Computed values

Formula, Symmetry, Case, Functional, Remark, Result
m-HfO₂, -, "nearest-neighbor Sc_Hf–Ta_Hf pair, in its lowest form at each charge", DD-r²SCAN, not checked against measurements, "Ω_rel for q = -1 with EF at the valence-band maximum 0.1 Å3; V_rel (q = -1, EF = CBM) -1.1 Å3"
cleavage of one Al–F bond in adsorbed Al(CH₃CH(CH₂)CH₃)F₂ to give adsorbed Al(CH₃CH(CH₂)CH₃)F and F on Al-terminated Ni₂Al₃(101̄1), -, -, r²SCAN+rVV10//rev-vdW-DF2, the same calculation in rev-vdW-DF2 missed its lab check, activation barrier relative to the adsorbed reactant 0.74 eV; transition-state energy referenced to the vapor-phase reactant -1.94 eV
zinc-blende GaAs, F-43m, "As on Ga's site next to Zn on Ga's site, in its lowest form at each charge", HSE, -, "min eig(Pij), elastic dipole tensor, q = +1, EF − E_VBM = 0 (positive for expansion) 1.5 eV; middle principal elastic dipole moment at charge +1, Fermi level at VBM (sign convention: positive expands the crystal) 1.7 eV; elastic dipole tensor, max. principal value (q = +1, EF at VBM, > 0 for expansion) 1.8 eV"
"H-passivated Ge(100)-(2×1), each dimer atom bonded to one H", -, "reaction Ge-H* + GaMe3 → Ge-GaMe2* + CH4 (ligand exchange on a hydrogen-ended surface), 1.28 nm² cell", r²SCAN+rVV10, not checked against measurements, "surface reaction barrier from the adsorbed reactant, E_act 0.88 eV; apparent activation energy (TS relative to the separated reactants) 0.35 eV; Ea,rev (from adsorbed products) 1.65 eV; ΔE‡_overall, largest rise from any state to a subsequent one, desorption step included 0.88 eV"